First-principles data

With PET-OMat-S+D3(BJ) (machine-learned potential), we obtain for orthorhombic Cd4STe3 in Pmm2 a V/N of 32.0 A^3/atom.
Calculations on Sc2SeTe2 in R-3m with PBE+D3(BJ) yield a V/N of 25.9 A^3/atom.